Computed values

[DFT (r2SCAN)] near-interfacial Si-site C in the SiO2/4H-SiC(1-100) system, at a depth of 2.8 Å in the 4H-SiC from interface 1, site bound to 4 C (remark: one site in one model; one charge is only metastable; not converged with the cell's size; the same calculation in HSE06 missed its lab check): E(0/-2) − EV in terms of the 4H-SiC valence band edge = 2.95 eV, E(-1/-2) − EV in terms of the 4H-SiC valence band edge = 2.98 eV